| Crystal | Symmetry | System | Functional | Remark | Result |
|---|---|---|---|---|---|
| anatase (TiO₂) | - | barium on the titanium site (Ba_Ti), each chemical potential set to the energy per atom of the pure element | rev-vdW-DF2 with HSE06 band edges | not converged with the cell's size; not checked against measurements | energy of defect formation with the Fermi level at the gap centre 7.26 eV; ground-state defect charge for E_F − E_V = E_g/2 0.00 e |
| zinc blende AlN with Si on 18.8% of the cation sites and compensating vacancies on 6.25% of the cation sites | - | stress-free, one quasi-random Al36Si9N48 cell | LDA | not checked against measurements | unit-cell edge length a 4.307 Å |
| bixbyite In₂O₃ | Ia3̄ | palladium interstitial defect (Pdᵢ) | DD-RSH-CAM | - | shortest Pd–O separation, defect charge +4 1.99 Å; shortest Pd–O separation, defect charge +3 2.01 Å; shortest Pd–O separation, defect charge +2 2.20 Å; shortest Pd–O separation, defect charge +1 2.22 Å; shortest Pd–O separation, defect charge 0 2.04 Å |
| a stack of MoSe2, WSe2 and WSe2 (bottom to top) in AbA BaB AbA stacking | - | sites lettered from the bottom, anions in capitals, strained to a common lattice | r2SCAN+rVV10 | not checked against measurements | E_v(Γ) vs. top-surface vacuum level -5.143 eV; VBM weight on layer 1 from the bottom 14 %; VBM weight on layer 2 from the bottom 61 %; VBM weight on layer 3 from the bottom 25 %; CBM at K vs. vacuum (top surface) -3.967 eV; layer 1 contribution to the CBM (layers counted from the bottom) 100 % |
| clean Mo(110) | - | ordered monolayer of the carboxylic acid C19H38O2 (R-COOH → RCOO* + ½ H2, R = octadecyl), 3.58 molecules/nm², 1 per cell | rev-vdW-DF2 | this kind of calculation missed its lab check; such changes were mostly too negative; a carboxylate has bent over, and binds through its carbon too | WF shift vs. uncoated substrate -0.88 eV |
| β-Si₃N₄ | - | carbon–phosphorus complex (C_N–P_Si), charge +1, spin 1/2, on the N site with 3 Si at a mean 1.73 Å, about Cs symmetry, nucleus: N with 3 Si at 1.73 Å, 2.88 Å from the atom with the most spin, mean of 2 alike | PBEsol on HSE06 geometries | - | ¹⁴N isotropic hyperfine coupling constant 0.81 MHz; ¹⁴N anisotropic hyperfine constant b (A∥ = a + 2b) 0.85 MHz; e²Qq/h (¹⁴N) -2.10 MHz; net spin within the atom's Voronoi cell 0.013 electrons |
| H-covered Si(001)-2×1, with its top three layers of Ge | - | reaction H* + H* → H2(g) (recombinative desorption) at the two atoms of one dimer (Ge-H and Ge-H), 2.36 nm² cell | rev-vdW-DF2//r2SCAN+rVV10 | not checked against measurements; other bonds change too; the surface rearranged as it relaxed | ΔE_rxn (separated products) 0.96 eV; ΔE_rxn (adsorbed products, before desorption) 0.90 eV; E_des (product) 0.06 eV |
| Cu substituting for Co at the coincidence interface of Si-terminated CoSi2(111) with Ta-terminated WC-type TaN(0001) | - | one solute per 0.86 nm² of interface, lattice-matched at 7:12 surface cells with a 10.9° twist, mismatch strain of -2.2% and -2.2% taken up by TaN | r2SCAN | not checked against measurements; an idealized interface, with no sites tried inside the TaN; the conductor would break within itself first | free-surface segregation energy from a substitutional site in bulk CoSi₂ (negative if bound), solute on the CoSi₂ fracture surface -0.57 eV |
| isolated Te⁰–Ba⁰ atom pair | - | lowest-energy state found, separate α and β spatial orbitals | scalar-relativistic Hartree-Fock | unlike r2SCAN's | N_α − N_β at R = 0.6 Å 4; N_α − N_β at R = 0.8 Å 6; N_α − N_β at R = 2 Å 2 |
| one Pd atom on a free-standing 1H-MoS₂ sheet with an O impurity on one S site of the upper surface | - | - | rev-vdW-DF2 on r2SCAN+rVV10 geometries | the same calculation in r2SCAN+rVV10 missed its lab check | maximum binding energy over all sites, relative to the free atom (positive = bound) 2.35 eV; most favourable site energy, adatom on the perfect sheet taken as zero -0.01 eV |
| zinc-blende phase of Al₀.₆₇Sc₀.₃₃N in which beryllium substitutes for 4.17% of the cations and oxygen for 4.17% of the anions | - | no applied stress, one SQS realization with cell contents Al₃₀Sc₁₆Be₂N₄₆O₂ | r2SCAN+rVV10 | - | CN_eff(N) 3.8; mean bond length at N sites 1.937 Å; CN_eff(O) 2.8; mean bond length at O sites 1.899 Å |
| Br atom loss from gaseous YBr₂ to form YBr | - | - | B2GP-PLYP-D3(BJ)//ωB97X-D3(BJ) | not checked against measurements | bond strength (BDE, 0 K) 4.38 eV |